DFT results

Sn4ZrS5Se5 [No. 156] was studied in MS-PBEl (remark: doubtful: it includes the strain energy of another functional's geometry), where its formation energy per atom equals -0.54 eV per atom. MgZn2S3 [P63mc] was studied in r2SCAN, where its formation energy per atom equals -1.21 eV per atom. Within vdW-DF2, Hg5S4Te [R3m] is found to have a formation energy per atom of 0.00 eV per atom. Within LDA, NbNiCo4 [F-43m] (remark: doubtful: it includes the strain energy of another functional's geometry) is found to have a formation energy per atom of -0.11 eV per atom. In2AlGaS6 [No. 1] was studied in HSE06 (remark: doubtful: it includes the strain energy of another functional's geometry), where its formation energy per atom equals -0.80 eV per atom. Within HSE06, Ru4RhPt [No. 187] (remark: doubtful: it includes the strain energy of another functional's geometry) is found to have a formation energy per atom of 0.03 eV per atom. Within LDA, BeHg3S4 [No. 121] (remark: doubtful: it includes the strain energy of another functional's geometry) is found to have a formation energy per atom of -0.48 eV per atom. Within OFR2, CdSn2ZnTe4 [No. 12] (remark: doubtful: it includes the strain energy of another functional's geometry) is found to have a formation energy per atom of -0.26 eV per atom. CuHg2GaTe3S [Cm] was studied in optPBE-vdW, where its formation energy per atom equals -0.20 eV per atom. Within PBEsol, AgV4GaC2 [P-6m2] is found to have a formation energy per atom of -0.45 eV per atom. Within RPA@r2SCAN, MgSnSeO6 [No. 149] is found to have a formation energy per atom of -1.56 eV per atom. Na3Ag3Sb2 [R-3m] was studied in r2SCAN+rVV10 (remark: doubtful: it includes the strain energy of another functional's geometry), where its formation energy per atom equals -0.30 eV per atom.